[PBEsol] CdTe2Zn [#160]: hole mass (harmonic mean over directions) = 0.159 m_e
[BLYP] NbO4Ru [#65], pressure: 10 GPa: net moment = 0.00 μB per atom
[PBE] HfO6Sr2Ti [#225] (remark: doubtful: it includes the strain energy of another functional's geometry): energy of formation = -3.19 eV per atom
[MACE-MPA-0 (machine-learned potential)] Ba2ZrTaO6 [P4/mmm], -2% uniaxial strain along [100]: volume = 14.6 Å³ per atom
[GW (G0W0 from LDA)] MgNaSb [#129]: computed smallest direct gap = 1.769 eV
[GLLB-SC] PbS4Si [#82], pressure: 3 GPa (remark: doubtful): hole mass (harmonic mean over directions) = 0.360 m_e
[PBEsol] InSc3SeTe5, freestanding sheet, in the BiSc3SeTe5 lattice: mean distance to the nearest neighbour = 2.850 Å, height between the outermost atoms = 7.170 Å, mean distance from the In site to its 7 nearest neighbours = 3.281 Å
[PET-MAD-S 1.6 (machine-learned potential)] BiNaS2 [#166]: volume = 24.0 Å³ per atom